Calculated properties

Q: What does PET-MAD-S 1.6 (machine-learned potential) give for W4Rh5Zn [P4/mmm]?
A: The Hill shear modulus is 109.2 GPa, the Young's modulus (Voigt–Reuss–Hill average) is 285.6 GPa, the C11 is 485.0 GPa, the C12 is 91.81 GPa, the C13 is 186.4 GPa and the C33 is 337.4 GPa.

Task: estimate the MACE-MPA-0 (machine-learned potential) result for tetragonal ScRuCo2C [#123].
Answer: Hill shear modulus 86.22 GPa, Young's modulus (Voigt–Reuss–Hill average) 222.3 GPa, C11 289.0 GPa, C12 130.7 GPa, C13 102.0 GPa and C33 332.3 GPa

Task: estimate the PET-OMat-S (machine-learned potential) result for rhombohedral Sc4IrNi2Cu [#166].
Answer: Hill shear modulus 45.96 GPa, Young's modulus (Voigt–Reuss–Hill average) 121.0 GPa, C11 174.7 GPa, C12 80.44 GPa, C13 74.84 GPa and C33 177.9 GPa

Task: estimate the EAM (force field) result for tetragonal FePd2Cu [#123] (remark: doubtful: it relaxed to a cell whose proportions differ from the given one's by over 8%).
Answer: Hill shear modulus 47.36 GPa, Young's modulus (Voigt–Reuss–Hill average) 129.7 GPa, C11 245.7 GPa, C12 105.3 GPa, C13 150.6 GPa and C33 181.7 GPa

Task: estimate the MEAM (force field) result for tetragonal VPd7 [#139].
Answer: Hill shear modulus 57.09 GPa, Young's modulus (Voigt–Reuss–Hill average) 156.9 GPa, C11 251.8 GPa, C12 184.4 GPa, C13 186.4 GPa and C33 258.3 GPa

Task: estimate the PET-OMAD-S (machine-learned potential) result for monoclinic IrPd3Ge2Si2 [#6].
Answer: Hill shear modulus 59.37 GPa, Young's modulus (Voigt–Reuss–Hill average) 158.6 GPa and Poisson's ratio (Voigt–Reuss–Hill average) 0.335

Task: estimate the PET-MAD-S 1.6 (machine-learned potential) result for monoclinic Y3Cu2Pd2Ga4 [#8].
Answer: Hill shear modulus 38.65 GPa, Young's modulus (Voigt–Reuss–Hill average) 102.0 GPa, highest Γ-point phonon frequency of the simulation cell 226.6 1/cm, energy relative to the composition-weighted average of Y3Pd4Ga4 and Y3Cu4Ga4 in their Immm forms -4.292 meV/atom, Poisson's ratio (Voigt–Reuss–Hill average) 0.320 and aggregate compressional wave velocity VP 4.471 km s⁻¹

Task: estimate the MACE-MPA-0 (machine-learned potential) result for Mn2Au3Al [P4mm].
Answer: Hill shear modulus 27.04 GPa, Young's modulus (Voigt–Reuss–Hill average) 74.75 GPa, C11 106.2 GPa, C12 97.93 GPa, C13 94.15 GPa and C33 204.4 GPa

Task: estimate the PET-OMAD-S+D3(BJ) (machine-learned potential) result for tetragonal Al2SnSe [#122].
Answer: Hill shear modulus 22.98 GPa, Young's modulus (Voigt–Reuss–Hill average) 60.36 GPa, C11 73.36 GPa, C12 46.29 GPa, C13 42.31 GPa and C33 76.48 GPa

Q: What does PET-MAD-S 1.6 (machine-learned potential) give for monoclinic Pb4SSe3 [#12]?
A: The Hill shear modulus is 23.18 GPa, the Young's modulus (Voigt–Reuss–Hill average) is 60.17 GPa, the Poisson's ratio (Voigt–Reuss–Hill average) is 0.298, the aggregate compressional wave velocity VP is 3.192 km s⁻¹, the polycrystalline transverse sound velocity is 1.713 km s⁻¹ and the elastic-constant Debye temperature TD is 185.7 K.

Q: What does DFT-PBEsol give for rhombohedral calcium zirconium oxide (CaZrO3) [#148]?
A: The Hill shear modulus is 60.46 GPa, the Young's modulus (Voigt–Reuss–Hill average) is 157.9 GPa, the C11 is 261.4 GPa, the C12 is 131.2 GPa and the C13 is 77.83 GPa.
Measurements on CaZrO3 (Pnma) find a Young's modulus of 180 GPa (ceramic).

Task: estimate the PET-OMAD-S+D3(BJ) (machine-learned potential) result for monoclinic Cu4Mg2SiGeSe3S5 [#8].
Answer: Hill shear modulus 23.77 GPa, Young's modulus (Voigt–Reuss–Hill average) 64.81 GPa, highest Γ-point phonon frequency of the simulation cell 500.6 1/cm, energy relative to the composition-weighted average of Cu4Mg2SiGeS8 and Cu4Mg2SiGeSe8 in their Amm2 forms 2.124 meV/atom, Poisson's ratio (Voigt–Reuss–Hill average) 0.363 and aggregate compressional wave velocity VP 5.037 km s⁻¹